At the hybrid DFT (HSE06) level, the (10-10) surface of YHg3 (P63/mmc) (11.3 Å film) shows a work function of 3.55 eV.
According to DFT-PBEsol, a (001) slab of CuPt (I41/amd) (9.5 Å thick) has a work function of 5.47 eV.